DFT results

GaBPAs (R3m) was studied in PET-MAD-S 1.6 (machine-learned potential), where its modulus of rigidity (Hill average) equals 74.78 GPa, its E_VRH equals 180.9 GPa, its elastic modulus C11 equals 202.6 GPa, its elastic modulus C12 equals 52.11 GPa, its elastic modulus C13 equals 43.14 GPa and its elastic modulus C33 equals 254.6 GPa.
Within SevenNet-0 (machine-learned potential), WAs4 (C2/c) (remark: doubtful: it relaxed to a cell whose proportions differ from the given one's by over 8%) is found to have a modulus of rigidity (Hill average) of 12.65 GPa, an E_VRH of 36.30 GPa, a Poisson's ratio ν_H in the Hill approximation of 0.435, a v_L (polycrystal) of 3.696 km s⁻¹, a transverse elastic wave velocity in the polycrystal of 1.254 km s⁻¹ and a Debye temperature derived from elastic moduli of 156.6 K.
K3ClBr2 (P-3m1) was studied in LDA, where its modulus of rigidity (Hill average) equals 10.22 GPa, its E_VRH equals 26.60 GPa, its elastic modulus C11 equals 35.68 GPa, its elastic modulus C12 equals 12.32 GPa and its elastic modulus C13 equals 18.95 GPa.
FeNiAs (P-62m) was studied in MACE-MPA-0 (machine-learned potential) (remark: not the ground state), where its modulus of rigidity (Hill average) equals 42.96 GPa, its E_VRH equals 116.1 GPa, its elastic modulus C11 equals 206.2 GPa, its elastic modulus C12 equals 99.65 GPa, its elastic modulus C13 equals 101.2 GPa and its elastic modulus C33 equals 165.2 GPa.
Within MACE-MPA-0 (machine-learned potential), Sc2AuIn8 (P4/mmm) is found to have a modulus of rigidity (Hill average) of 14.42 GPa, an E_VRH of 40.09 GPa, an elastic modulus C11 of 83.92 GPa, an elastic modulus C12 of 46.92 GPa, an elastic modulus C13 of 52.35 GPa and an elastic modulus C33 of 76.19 GPa.
Pt2NiAl3 (R3m) was studied in PET-OMat-S (machine-learned potential), where its modulus of rigidity (Hill average) equals 20.78 GPa, its E_VRH equals 59.22 GPa, its elastic modulus C11 equals 151.2 GPa, its elastic modulus C12 equals 110.8 GPa, its elastic modulus C13 equals 125.2 GPa and its elastic modulus C33 equals 178.0 GPa.
Mg2Cd3SSe4 (Imm2) was studied in r²SCAN, where its modulus of rigidity (Hill average) equals 16.56 GPa, its E_VRH equals 44.99 GPa, its Poisson's ratio ν_H in the Hill approximation equals 0.358, its v_L (polycrystal) equals 4.081 km s⁻¹ and its transverse elastic wave velocity in the polycrystal equals 1.918 km s⁻¹.
cadmium polonide (F-43m) was studied in PBEsol, where its modulus of rigidity (Hill average) equals 11.24 GPa, its E_VRH equals 30.54 GPa, its elastic modulus C11 equals 44.80 GPa, its elastic modulus C12 equals 31.47 GPa, its elastic modulus C44 equals 15.95 GPa and its Poisson's ratio ν_H in the Hill approximation equals 0.358.
Ti2Ag3 (Cmcm) was studied in EAM (force field), where its modulus of rigidity (Hill average) equals 32.33 GPa, its E_VRH equals 88.49 GPa, its Poisson's ratio ν_H in the Hill approximation equals 0.369, its v_L (polycrystal) equals 4.432 km s⁻¹, its transverse elastic wave velocity in the polycrystal equals 2.022 km s⁻¹ and its Debye temperature derived from elastic moduli equals 260.8 K.
Within MACE-MPA-0 (machine-learned potential), Hf6GaAl (P-6m2) is found to have a modulus of rigidity (Hill average) of 41.60 GPa, an E_VRH of 111.2 GPa, an elastic modulus C11 of 171.8 GPa, an elastic modulus C12 of 114.9 GPa, an elastic modulus C13 of 71.17 GPa and an elastic modulus C33 of 168.9 GPa.
Within MACE-MPA-0 (machine-learned potential), TaMoCo5Pt (P4/mmm) is found to have a modulus of rigidity (Hill average) of 128.8 GPa, an E_VRH of 329.4 GPa, an elastic modulus C11 of 393.1 GPa, an elastic modulus C12 of 187.6 GPa, an elastic modulus C13 of 181.6 GPa and an elastic modulus C33 of 351.0 GPa.
CoCu6 (C2/m) was studied in EAM (force field), where its modulus of rigidity (Hill average) equals 51.43 GPa, its E_VRH equals 136.7 GPa, its Poisson's ratio ν_H in the Hill approximation equals 0.329, its v_L (polycrystal) equals 4.760 km s⁻¹, its transverse elastic wave velocity in the polycrystal equals 2.404 km s⁻¹ and its Debye temperature derived from elastic moduli equals 353.1 K.
Within vdW-DF2, Ta2MnIn (P4/mmm) (remark: doubtful: differences from other cells or methods may come from unequal k-meshes, smearings or other settings) is found to have a modulus of rigidity (Hill average) of 53.86 GPa, an E_VRH of 142.1 GPa and an elastic modulus C44 of 34.70 GPa.
HfScIr2 (Fm-3m) was studied in CHGNet 0.3.0 (machine-learned potential) (remark: doubtful: the cell is unstable against strain in DFT), where its modulus of rigidity (Hill average) equals 14.93 GPa, its E_VRH equals 43.50 GPa, its elastic modulus C11 equals 176.5 GPa, its elastic modulus C12 equals 163.6 GPa, its elastic modulus C44 equals 25.82 GPa and its Poisson's ratio ν_H in the Hill approximation equals 0.457.
Ag2CuPTe4 (I-4) was studied in PET-MAD-S 1.6 (machine-learned potential), where its modulus of rigidity (Hill average) equals 15.29 GPa, its E_VRH equals 41.36 GPa, its elastic modulus C11 equals 64.22 GPa, its elastic modulus C12 equals 41.76 GPa, its elastic modulus C13 equals 40.24 GPa and its elastic modulus C33 equals 51.79 GPa.
Within r²SCAN, hafnium germanate (I41/amd) is found to have a modulus of rigidity (Hill average) of 95.55 GPa, an E_VRH of 250.7 GPa, an elastic modulus C11 of 395.1 GPa, an elastic modulus C12 of 84.10 GPa and an elastic modulus C13 of 148.5 GPa.
SnTe2 (Pa-3) (started as Pbca) was studied in rVV10, where its modulus of rigidity (Hill average) equals 3.84 GPa, its E_VRH equals 11.06 GPa, its elastic modulus C11 equals 37.77 GPa, its elastic modulus C12 equals 27.68 GPa, its elastic modulus C44 equals 3.20 GPa and its relative energy (pyrite phase = 0) equals 0.000 meV/atom.
Within PET-OMat-S (machine-learned potential), HfSi6C7 (Imm2) is found to have a modulus of rigidity (Hill average) of 128.1 GPa, an E_VRH of 314.3 GPa, a Poisson's ratio ν_H in the Hill approximation of 0.227, a v_L (polycrystal) of 8.917 km s⁻¹, a transverse elastic wave velocity in the polycrystal of 5.297 km s⁻¹ and a Debye temperature derived from elastic moduli of 780.4 K.
Ag2ZnGeSe2Te2 (C2) was studied in PET-OMat-S (machine-learned potential), where its modulus of rigidity (Hill average) equals 14.88 GPa, its E_VRH equals 40.01 GPa, its Poisson's ratio ν_H in the Hill approximation equals 0.344, its v_L (polycrystal) equals 3.353 km s⁻¹, its transverse elastic wave velocity in the polycrystal equals 1.633 km s⁻¹ and its Debye temperature derived from elastic moduli equals 178.8 K.
Mg8SeTe7 (R3m) was studied in MACE-MPA-0 (machine-learned potential), where its modulus of rigidity (Hill average) equals 12.42 GPa, its E_VRH equals 33.60 GPa, its elastic modulus C11 equals 58.21 GPa, its elastic modulus C12 equals 29.75 GPa, its elastic modulus C13 equals 25.85 GPa and its elastic modulus C33 equals 62.91 GPa.
Sn4GeS4Se6 (P3m1) was studied in MACE-MPA-0+D3(BJ) (machine-learned potential), where its modulus of rigidity (Hill average) equals 17.29 GPa, its E_VRH equals 44.21 GPa, its elastic modulus C11 equals 100.3 GPa, its elastic modulus C12 equals 41.18 GPa, its elastic modulus C13 equals 10.21 GPa and its elastic modulus C33 equals 32.98 GPa.
Ge2SnO4 (C2/m) was studied in MACE-MPA-0 (machine-learned potential), where its modulus of rigidity (Hill average) equals 19.61 GPa, its E_VRH equals 52.90 GPa, its Poisson's ratio ν_H in the Hill approximation equals 0.349, its v_L (polycrystal) equals 4.013 km s⁻¹, its transverse elastic wave velocity in the polycrystal equals 1.933 km s⁻¹ and its Debye temperature derived from elastic moduli equals 263.4 K.
Within r²SCAN, BeFe2Si (P4/mmm) (remark: doubtful: differences from other cells or methods may come from unequal k-meshes, smearings or other settings) is found to have a modulus of rigidity (Hill average) of 122.3 GPa, an E_VRH of 312.4 GPa, an elastic modulus C11 of 334.4 GPa, an elastic modulus C12 of 172.5 GPa, an elastic modulus C13 of 179.1 GPa and an elastic modulus C33 of 370.7 GPa.
Li3BiSe4 (I-42m) was studied in PET-OMat-S (machine-learned potential), where its modulus of rigidity (Hill average) equals 8.47 GPa, its E_VRH equals 22.73 GPa, its elastic modulus C11 equals 29.44 GPa, its elastic modulus C12 equals 21.53 GPa, its elastic modulus C13 equals 19.14 GPa and its elastic modulus C33 equals 37.07 GPa.
Ag2Ge4O9 (Pca21) was studied in SevenNet-0 (machine-learned potential), where its modulus of rigidity (Hill average) equals 23.09 GPa, its E_VRH equals 58.19 GPa, its Poisson's ratio ν_H in the Hill approximation equals 0.260, its v_L (polycrystal) equals 3.577 km s⁻¹, its transverse elastic wave velocity in the polycrystal equals 2.037 km s⁻¹ and its Debye temperature derived from elastic moduli equals 287.1 K.
LiZrIrSn (F-43m) was studied in PET-OMat-S (machine-learned potential), where its modulus of rigidity (Hill average) equals 71.64 GPa, its E_VRH equals 183.1 GPa, its elastic modulus C11 equals 199.4 GPa, its elastic modulus C12 equals 106.3 GPa, its elastic modulus C44 equals 95.67 GPa and its Poisson's ratio ν_H in the Hill approximation equals 0.278.
Rb2MgH4 (I4/mmm) (same cell size and shape as Cs2MgH4) was studied in AM05, where its modulus of rigidity (Hill average) equals 10.67 GPa, its E_VRH equals 22.46 GPa, its elastic modulus C11 equals 32.19 GPa, its elastic modulus C12 equals 5.25 GPa and its elastic modulus C13 equals 3.13 GPa.
CdTe (Pnma) was studied in r2SCAN+D3(BJ), where its modulus of rigidity (Hill average) equals 10.01 GPa, its E_VRH equals 25.38 GPa, its Poisson's ratio ν_H in the Hill approximation equals 0.268, its v_L (polycrystal) equals 2.302 km s⁻¹ and its transverse elastic wave velocity in the polycrystal equals 1.296 km s⁻¹. In experiments on CdTe (F-43m), the shear modulus is 14 GPa (polycrystal, 298 K) and the longitudinal speed of sound is 3.08 km/s. In experiments on CdTe (cubic, F-43m), the Young's modulus is 36.52 GPa. In experiments on CdTe (zincblende, F-43m), the Poisson's ratio is 0.41 and the transverse speed of sound is 1.7 km/s (300 K).
Within r²SCAN, TlNiScF6 (P312) is found to have a modulus of rigidity (Hill average) of 13.87 GPa, an E_VRH of 37.38 GPa, an elastic modulus C11 of 75.62 GPa, an elastic modulus C12 of 43.40 GPa, an elastic modulus C13 of 28.85 GPa and an elastic modulus C33 of 41.69 GPa.
Ba5As2OSe (P4/mmm) (same cell size and shape as Ba5Sb2OSe) was studied in r²SCAN, where its modulus of rigidity (Hill average) equals 19.85 GPa, its E_VRH equals 48.25 GPa, its elastic modulus C11 equals 63.42 GPa, its elastic modulus C12 equals 9.74 GPa and its elastic modulus C13 equals 14.56 GPa.
BaMgAg2Ta2O8 (P-3) was studied in r²SCAN, where its modulus of rigidity (Hill average) equals 33.13 GPa, its E_VRH equals 88.54 GPa, its elastic modulus C11 equals 148.0 GPa, its elastic modulus C12 equals 88.53 GPa and its elastic modulus C13 equals 52.53 GPa.
Within PET-MAD-S 1.6 (machine-learned potential), RhAsS (Pmn21) is found to have a modulus of rigidity (Hill average) of 78.21 GPa, an E_VRH of 198.3 GPa, a Poisson's ratio ν_H in the Hill approximation of 0.268, a v_L (polycrystal) of 5.977 km s⁻¹, a transverse elastic wave velocity in the polycrystal of 3.367 km s⁻¹ and a Debye temperature derived from elastic moduli of 435.1 K.